DFT results

Formula & Space group & Case & Method & Calculated band gap [eV] \\
\hline
monoclinic sodium erbium chloride (NaErCl$_4$) & P2/c, #13 & - & HISS & 5.80 \\
tetragonal Y-Rh-Sn compound Y$_3$Rh$_2$Sn & P4/mmm, #123 & (101) surface plane, d$_{slab}$ = 9.7 Å & HISS & 0.00 \\
monoclinic calcium lanthanum zirconium oxide (CaLa$_2$ZrO$_6$) & P2$_1$/c, #14 & (010) surface plane, d$_{slab}$ = 12.0 Å & DFT-r2SCAN & 3.81 \\
tetragonal chromium tantalum carbide (CrTaC$_2$) & P4/mmm, #123 & - & HISS & 0.00 \\